Cs3Rb3Au2(N3)4 (P2/m) was studied in r²SCAN+rVV10, where its calculated band gap equals 1.04 eV.